| crystal | symmetry | case | functional | remark | result |
|---|---|---|---|---|---|
| 4H-SiC (P63mc) with S on 6.25% of the C sites (3.0×10²¹ cm⁻³) | - | periodic array of neutral dopants, site beside 4 Si (hexagonal), at the undoped r2SCAN lattice, site symmetry 3m, no spin-orbit coupling | LAK on r2SCAN geometries | not checked against measurements; the structure may be peculiar to so small a cell; another form is close in energy, and other methods may prefer it; the conduction band edge is ill-defined | doping-induced energy shift of the bottom level of the split CB edge manifold -2.795 eV; spectral weight of the lowest level of the split conduction band edge 12 %; change in energy on doping of the second-lowest level arising from the conduction band edge splitting -0.299 eV; spectral weight of the second-lowest sublevel of the split CBM 16 %; energy shift upon doping of the third-lowest level of the split conduction band minimum -0.151 eV; spectral weight of level 3 (third-lowest in energy) of the split conduction band edge 40 % |
| reaction TiBr4* → TiBr3* + Br* on Al-terminated γ-TiAl(110) precovered with 3.7 CH3CH(CH2)CH3 per nm² | - | supercell area of 1.37 nm² | r2SCAN+rVV10//rev-vdW-DF2 | the same calculation in rev-vdW-DF2 missed its lab check on clean surfaces' barriers; the surface itself rearranges; the energy of spin polarization is rev-vdW-DF2's; the program warned about an electronic state; an adsorbed state may be short-lived; the layer rearranges into a higher form than its reference, and a lower one may exist; may include a further rebuilding of the surface; getting through the layer probably has a higher barrier; no saddle, as the path falls straight to the products; the slab's lower magnetic state isn't used | maximum energy along the proposed reaction path, relative to the adsorbed reactant 0.00 eV |
| pristine palladium (111) substrate | - | surface Pd atom (bonded to 9 Pd, and to Cl of the adsorbate; level with the adsorbate-free surface's top heavy atom; one of 4 alike) beside reacted SiCl4 (split into Cl3Si (on Pd) and Cl (on Pd)), surface concentration Γ = 0.95 nm⁻² | RPBE ΔSCF on r2SCAN+rVV10 geometries | its lab check passed, but had no case like this; other products may be lower | BE(Pd 3d5/2) relative to the Fermi edge with single-line experimental calibration 334.99 eV; palladium 3d5/2 core-electron binding energy shift (ΔCEBE) from the same level in the substrate -0.09 eV |
| breaking of the Al-P bond in a cluster model of AlP, AlCl2(H2O)-PH2, on reaction with OH⁻ in the aqueous phase | - | 3 more waters included explicitly, 1 mol dm⁻³ etchant, proceeds by hydrolysis | LC-ωPBE-D3(BJ)/SMD//B3LYP-D4 | this method missed its lab check; includes the metal's uptake of water; the metal may hold too few waters | relative Gibbs energy of the pre-reactive complex (25 °C, separated reactants as zero) -74.7 kJ/mol; transition-state Gibbs energy measured from the separated reactants, for breaking of the Al-P bond and transfer of H, 25 °C -19.8 kJ/mol; Gibbs free energy change from the separated reactants to the product complex at 25 °C -145.5 kJ/mol |
| O vacancy near the interfaces of ZrO2 over SiO2 on Si(001) | - | 0.1 Å into the amorphous ZrO2 from interface 3, the second interface of SiO2 with ZrO2, at a site bonded to 1 Si + 2 Zr, Fermi level at the VBM of Si, against O2 molecules | HSE06 hybrid DFT | one site in one model; a lower structure may be missing; not checked against measurements | defect formation energy in charge state +2 5.00 eV |
| a 5-atom Pd cluster on α-cristobalite SiO2(101) with 4.9 F per nm² | - | lowest form found, unreacted with the surface | DFT (PBEsol) | the same calculation in r2SCAN+rVV10 missed its lab check; includes a change of depth between the clusters | splitting energy into 3-atom + 2-atom adsorbed clusters 3.44 eV |
| HfO2 | Pca21 | N on O's site next to Sc on Hf's site, charge 0, at a 3-fold site of O, C1 symmetry, atom: the defect's N, with 1 O, 3 Hf and 1 Sc as neighbours | r2SCAN meta-GGA | - | ω_E (stiffest axis, all other atoms clamped) 676 cm^-1; middle principal Einstein frequency of the atom with the rest of the lattice held fixed 568 cm^-1; Einstein-oscillator wavenumber ν̃_E for one atom vibrating along its axis of smallest force constant in an otherwise rigid lattice 408 cm^-1 |
| bare β-Si3N4(0001) | - | reaction Ti(NMe2)4 → Ti(NMe2)3* + NMe2* (dissociative adsorption), cell area 1.50 nm² | RPBE//r2SCAN+rVV10 | not checked against measurements | adsorption energy E_ads of the reactant (negative = exothermic) -2.30 eV; reaction energy from the separated reactants to the product, at the best site found -1.97 eV |
| zinc-blende silicon carbide | - | B(C)-Al(Si), charge-state-specific ground-state geometry | HSE06 hybrid DFT | the pair may not be bound; not checked against measurements | ΔE^f (q = -2, E_F = E_v, hydrostatic, ΔV/V_0 = -1.5%) 201 meV; ΔE^f (q = -2, E_F = E_v, hydrostatic, ΔV/V_0 = +1.5%) -200 meV; strain-induced change in formation energy of the defect in charge state -2 with the Fermi level at the valence band maximum, most favourable orientation, (001) biaxial strain of -2% 169 meV; strain-induced change in formation energy of the defect in charge state -2 with the Fermi level at the valence band maximum, most favourable orientation, (001) biaxial strain of +2% -668 meV; formation energy at -1% strain under [110] uniaxial stress relative to the unstrained crystal, charge state -2, energetically most favourable orientation, Fermi level at the valence band maximum -50 meV; formation energy at +1% strain under [110] uniaxial stress relative to the unstrained crystal, charge state -2, energetically most favourable orientation, Fermi level at the valence band maximum -179 meV |
| one germanium atom adsorbed on a 1T-phase HfS2 monolayer | - | - | DFT (PBEsol) | not checked against measurements | adatom binding energy relative to the free atom (negative = bound) -2.869 eV |
| gaseous AsH2(iPr) | - | name: isopropylarsine | binary-encounter-Bethe (BEB) theory on G0W0 levels//ωB97X-D3(BJ) | not checked against measurements | electron energy E_max at peak ionization cross section 66 eV |
| 5-atom bismuth cluster supported on hydroxylated α-Al2O3(0001) bearing 15.3 bridging OH per square nanometre | - | lowest total energy among the structures sampled, no cluster-surface reaction | r2SCAN+rVV10 | this method missed its lab check | E_b = [n E_adatom/slab − E_cluster/slab − (n − 1) E_slab]/n 1.72 eV; E_(N−1) + E_1 − E_N (adsorbed clusters and isolated adatom) 1.15 eV; average binding energy per atom of the supported cluster, free-atom reference (positive = bound) 2.01 eV; splitting energy into 3-atom + 2-atom adsorbed clusters 1.84 eV |
| substitutional Hf on the B site (Hf_B) in freestanding monolayer h-BN | - | - | rev-vdW-DF2 | depends on the cell's size; not checked against measurements | charge-neutral formation energy using hcp hafnium and alpha-boron as chemical-potential references 4.00 eV |
| rhodium (100) surface, bare before adsorption, with 0.9 × 10¹⁴ Br atoms/cm² adsorbed | - | reaction HBr(g) → Br(surface) + 1/2 H2(g), 1.15 nm² supercell | r2SCAN+rVV10 | this method missed its lab check; its electronic state is in doubt | average reaction energy from zero to this coverage -2.29 eV |
| an extra O atom in amorphous Ni60Nb40 | - | in one cell, at the highest saddle of the easiest endless path, with nearby atoms Ni 1.96, Nb 2.00, Nb 2.06, Ni 2.10, Nb 2.43 Å away, without zero-point energy | RPBE on rescaled r2SCAN geometries | not checked against measurements; an unconverged hop may be higher; for H in metallic glasses such barriers are mostly above the measured ones; a learned potential made the glass | E_a per atom for permeation from triplet O2(g) -1.27 eV; E_a for diffusion 1.43 eV |
| CH2CHCH* → CHCHCH* + H* on the Al-terminated NiAl(100) surface | - | - | rev-vdW-DF2 | - | transition-state C–H bond length for the bond being broken 1.64 Å; magnitude of the imaginary vibrational wavenumber at the saddle point, slab kept rigid 965 cm^-1; net atomic Bader charges summed over the adsorbate in the transition state -2.29 e; zero-point energy correction to the forward activation energy -0.15 eV |